Calculations on hexagonal ScZrNi4Al2 (#187) with HSE yield an energy of formation of -0.6 eV per atom.
Calculations on YRhTe (F-43m) with TM yield an energy of formation of -1.1 eV per atom.
Calculations on tetragonal Fr5HBr4 (#87) with AM05 (remark: doubtful: it includes the strain energy of another functional's geometry) yield an energy of formation of -1.4 eV per atom.
With HSE, we obtain for tetragonal IrSn2 (#140) an energy of formation of -0.3 eV per atom.